Computed values

tetragonal Pd4PtAg4 (I4/mmm) was studied in TM, where its volume equals 15.6 Å³ per atom.